Calculated properties

We ran dielectric-dependent range-separated hybrid r2SCAN on S on W's site in free-standing monolayer 2H-WS2 and found that its favored charge state with the Fermi energy at the gap centre is 0.00 e, its most positive stable charge state is 1 e and its q_min (stable charge states) is -1 e.
When substitutional Cl on one Se site with an adjacent Se vacancy on the opposite side of free-standing monolayer 2H-WSe2 is calculated with HSE06 hybrid DFT, the favored charge state with the Fermi energy at the gap centre is 0.00 e, the most positive stable charge state is 1 e and the q_min (stable charge states) is -1 e.
When an adatom of Au on free-standing monolayer MoS2 (2H) under 2% biaxial tension is calculated with rev-vdW-DF2, the favored charge state with the Fermi energy at the gap centre is 0.00 e.
We ran HSE06 hybrid DFT on C on B's site beside P on N's site in free-standing monolayer h-BN and found that its favored charge state with the Fermi energy at the gap centre is 0.00 e, its most positive stable charge state is 1 e and its q_min (stable charge states) is -1 e.
We ran HSE06 hybrid DFT on an adatom of Au on free-standing monolayer 2H-MoTe2 (remark: a further charge may be stable) and found that its favored charge state with the Fermi energy at the gap centre is 0.00 e, its most positive stable charge state is 1 e and its q_min (stable charge states) is -1 e.